Simulation summary

Calculations on Zn2NF (Fd-3m) with r2SCAN yield a ΔEf of -0.9 eV atom⁻¹.
Calculations on Mo5Ru (C2/m) with PBEsol yield a near-Fermi-level density of states (DOS, window half-width ≈ 0.2 eV) of 0.803 states/eV per atom.
Calculations on TiCoP (F-43m) with LDA yield an elastic modulus C44 of 124.3 GPa, a Poisson's ratio (Hill) of 0.270, a longitudinal sound speed in the polycrystalline material of 7.877 km/s, a transverse sound velocity vt of the polycrystalline aggregate of 4.420 km/s and an elastic Debye temperature θD of 626.3 K.
Calculations on RbAlP (C2/m) (+0.8% uniaxial strain along [010]) with HSE06 yield a lattice constant a of 10.69 Å, a cell length b of 3.987 Å, a cell length c of 8.448 Å, a density of 3.044 g/cm³, a nearest-neighbor distance averaged over all atoms of 2.698 Å and a shortest Rb nearest-neighbour distance of 3.194 Å.